| Compound | Space group | Case | Method | Remark | Result |
|---|---|---|---|---|---|
| SnPdNi₂ | Cmcm, orthorhombic | - | rSCAN | - | D(E) averaged from about 0.2 eV below to about 0.2 eV above EF 0.484 states/eV per atom |
| NbZr3CN3 | Pmm2 | - | MS1 | doubtful: the k-mesh, or the interpolation on it, may be too coarse | D(E) averaged from about 0.2 eV below to about 0.2 eV above EF 0.324 states/eV per atom |
| NbTiSc₂Ge₂ | P-4m2, tetragonal | - | LAK | - | D(E) averaged from about 0.2 eV below to about 0.2 eV above EF 0.684 states/eV per atom |
| Nb3WMo4 | P4/mmm | - | rMS-RPBEl | - | D(E) averaged from about 0.2 eV below to about 0.2 eV above EF 0.538 states/eV per atom |
| Cu₈Ru | I4/mmm, tetragonal | in the RuNi₈ lattice | HLE17 | - | D(E) averaged from about 0.2 eV below to about 0.2 eV above EF 0.498 states/eV per atom |
| Ti₄PAsBiSb | P2/m, monoclinic | - | DFT-LDA | - | D(E) averaged from about 0.2 eV below to about 0.2 eV above EF 0.673 states/eV per atom |
| Al4N3Sb | Pm | - | HSE | - | D(E) averaged from about 0.2 eV below to about 0.2 eV above EF 0.152 states/eV per atom |
| LaBa₃O₄ | C2/m, monoclinic | -3% biaxial strain parallel to (001) | WC | - | D(E) averaged from about 0.2 eV below to about 0.2 eV above EF 0.204 states/eV per atom; total energy per atom referenced to zero strain 20.20 meV/atom; average in-plane stress (tensile positive) -5.805 GPa |
| AlAu₂ | C2/m, monoclinic | - | r2SCAN+SOC | - | D(E) averaged from about 0.2 eV below to about 0.2 eV above EF 0.240 states/eV per atom |
| Ti₂W₃Ta₂ | R-3m, rhombohedral | in the Ta₂W₃Mo₂ lattice | GGA-PBEsol | - | D(E) averaged from about 0.2 eV below to about 0.2 eV above EF 1.241 states/eV per atom |
| AlZn₂PdLa | Imm2, orthorhombic | - | r2SCAN+D3(BJ) | - | D(E) averaged from about 0.2 eV below to about 0.2 eV above EF 0.660 states/eV per atom |
| IrCrTa₂ | P4/mmm, tetragonal | -3.6% biaxial strain parallel to (001) | r2SCAN-L | - | D(E) averaged from about 0.2 eV below to about 0.2 eV above EF 0.628 states/eV per atom; Fermi-surface average of vF 3.404 10⁵ m/s; total energy per atom referenced to zero strain 28.93 meV/atom; average in-plane stress (tensile positive) -9.127 GPa |